Formula & Case & Theory & Remark & Potential energy relative to the slab at rest and the projectile at infinity [eV] \\
\hline
initially clean buckled-dimer Si(100)-p(2×2) with 13.5 F atoms added per nm² & one impact of a neutral 15 eV Ar atom, normal incidence, aimed at a point 0.1 Å from the middle of the widest gap between the top atoms, trajectory passing 1.44 Å from F 0.5 Å below the top and 0.89 Å from Si 3.5 Å below the top, slab at 0 K, at peak force on the projectile & DFT (r2SCAN) & not checked against measurements; one trajectory, not a mean & 10.00 \\
rearranged amorphous SiO$_{2}$ with F & one impact of a neutral 50 eV Ar atom, perpendicular impact, aimed 0.56 Å laterally from a F atom 1.4 Å beneath the top and 0.92 Å from a Si atom 2.3 Å beneath the top, 0 K slab, at the instant of greatest force on the projectile & RPBE on r2SCAN geometries & not checked against measurements; one trajectory, not a mean; a learned potential made the glass & 16.11 \\
structurally rearranged amorphous Si$_{3}$N$_{4}$ surface bearing NH$_{2}$ and NH groups & one impact of a neutral 5 eV Cl atom, incident along the normal, aimed at a point 0.1 Å from the highest Si atom, on a line that passes 0.60 Å from H 0.7 Å above the top and 0.66 Å from N at the top, slab at 0 K, at the moment of the greatest force on the projectile & r2SCAN+rVV10 on r2SCAN geometries & not checked against measurements; one trajectory, not a mean; a learned potential made the glass & 2.65 \\